[HISS] extra H atom at an interstitial site near the amorphous Al₂O₃/amorphous InGa₃Zn₂O₈ interface, 0.6 Å into the amorphous InGa3Zn2O8 from interface 1, bonded to 1 O at charge +1, bonded to 1 Zn at charge -1 (remark: one site in one model; one charge is only metastable; its depth differs with its charge; the same calculation in HSE06 missed its lab check): thermodynamic transition level ε(+1/0) relative to the valence band maximum of amorphous InGa₃Zn₂O₈ = 6.25 eV
[DFT-HSE06] an O vacancy near the interface of amorphous HfO2 on amorphous InGa3Zn2O8, 2.0 Å into the amorphous HfO2 from interface 1, at a site bonded to 3 Hf + 1 Zn (remark: one site in one model; one charge is only metastable; a charge may be bound only by the small cell; this method missed its lab check): thermodynamic transition level ε(+1/0) relative to the valence band maximum of amorphous InGa₃Zn₂O₈ = 4.06 eV, thermodynamic transition level (+1/0), energy below the conduction band minimum of amorphous InGa₃Zn₂O₈ = -1.20 eV, thermodynamic transition level ε(+1/0) relative to the valence band maximum of amorphous HfO₂ = 3.51 eV, thermodynamic transition level (+1/0), energy below the conduction band minimum of amorphous HfO₂ = 2.04 eV